Simulation summary

When an iridium atom occupying a gallium lattice site (IrGa) in beta-Ga$_2$O$_3$ (in its lowest form at each charge) is calculated with HSE06 (remark: the supercell may bias an open shell's anisotropy; not checked against measurements), the biaxial strain coefficient of the formation energy ((001) plane, tensile strain positive) in charge state +1, Fermi energy at the valence-band maximum is -47 meV/% and the linear coefficient of E$_f$(ε) for uniaxial stress in the [100] direction, ε > 0 in tension, charge state +1, ε$_F$ at the VBM is 5 meV/%.

We ran LAK on r2SCAN geometries on an O atom (bonded to 2 In and 1 Ga at 1.82 to 2.36 Å) in amorphous indium gallium zinc oxide with an atomic ratio of In:Ga:Zn = 3:2:1 (defect-free, quenched sample 7) (remark: such values missed their lab check; a learned potential made the glass) and found that its ¹⁷O QCC (C_Q) is 5.59 MHz.

We ran ωB97M-V/SMD//B3LYP-D4 on transition state 2 for oxidative attack of aqueous H$_2$O$_2$ on the Si-Si bond of the Si model cluster SiF$_3$-SiH(SiH$_3$)$_2$ (3 further explicit waters, etchant at 1 mol/L, multistep oxidation; at this point: Si-O forms, Si-Si breaks, O-O breaks and H transfer) and found that its Wiberg bond index of the Si–Si bond to the leaving group is 0.66, its IAO partial charge of the central Si is 1.76 e and its IAO atomic charge on the departing Si atom is -0.05 e.

We ran LAK with a full core hole on r2SCAN geometries on an O atom (neighbours Ga at 1.87 Å (which has 4 O), Ga at 1.94 Å (3 O), In at 2.21 Å (6 O); 3.27 Å from the defect) at an O vacancy (charge 0; the missing O was bonded to 2 In and 2 Ga; nearest metals Ga at 1.5 Å, Ga at 1.7 Å, In at 2.5 Å, In at 2.7 Å and In at 3.6 Å) in amorphous InGaO_x (In/Ga = 3/1) (1 eV broadening, energy scale calibrated to ZnO's measured peak) (remark: not checked against measurements; a learned potential made the glass) and found that its O K-edge XAS peak cross-section (1st of 3 peaks) is 1.15 Mb, its O K-edge absorption cross section at the 2nd of 3 peaks is 0.60 Mb and its O K-edge XANES peak cross-section (peak 3 of 3) is 0.41 Mb.

When an ordered monolayer of the amine C8H19N (R-NH2 → RNH2*, R = octyl) on bare tetragonal SrTiO3(001), SrO-ended (3.3 molecules per nm², 1 per cell) is calculated with rev-vdW-DF2, the number of gauche defects in the tails is 0 per cell, the ⟨N$_{bonds}$⟩ (molecule–surface) is 2 per molecule and the mean d(N_mol–Sr_surf) is 2.98 Å.

When the band of the antisymmetric C-H stretch of CH3 bonded to N (the 2nd highest in wavenumber of 3 such; 2 modes per cell) at the reacting site after the step SiMe2(NMe2)2 → SiMe2(NMe2)* + NMe2* on bare m-HfO$_2$($\bar{1}$11) (1.3 nm² cell) is calculated with r2SCAN+rVV10 (remark: the product may have lower forms), the bond length averaged over the stretching bonds is 1.096 Å and the Cartesian force constant of the bonded pair projected onto the bond axis is 28.6 eV/Å².

When the 10 O atoms (those within 4 Å of the defect) at an O vacancy holding one H (charge +1; as H on metal; the missing O was bonded to 2 Ga and 1 Zn; nearest metals Ga at 1.7 Å, Zn at 2.0 Å, Ga at 2.9 Å, Zn at 3.1 Å and Ga at 3.4 Å) in amorphous Ga-Zn oxide (Ga:Zn = 1:5) is calculated with r2SCAN (remark: not checked against measurements; a learned potential made the glass; without the cell's charged background, about 0.2 eV higher per unit of positive charge), the average initial-state O 1s core-level binding energy shift relative to the same atoms in the defect-free structure is 0.22 eV.

When a surface In atom (bonded to 5 O, and to S of the adsorbate; 1.4 Å below the adsorbate-free surface's top heavy atom; one of 2 alike) beside the adsorbed product of the step OH* + H2S → SH* + H2O on hydroxylated bixbyite In2O3(111), with 3.4 bridging OH per nm² (coverage 0.56 per nm²) is calculated with PBEsol ΔSCF on r2SCAN+rVV10 geometries (remark: its lab check passed, but had no case like this; its calibration, in a metal, may not carry over; the product may have lower forms), the binding energy E$_b$ of the indium 3d5/2 level with respect to the vacuum level of the surface without adsorbates (calibrated to one measured line) is 448.39 eV.